First-principles data

compound  symmetry  theory  refractive index n (λ → ∞)  electronic dielectric constant  real part of the complex refractive index at 589 nm  long-wavelength Δn  birefringence (λ = 589 nm)  Abbe value
BaCr$_2$Se$_4$O$_{12}$  P$\bar{1}$, triclinic  r2SCAN+U shifted to the HSE06 gap  1.90  3.61  1.94  0.122  0.130  35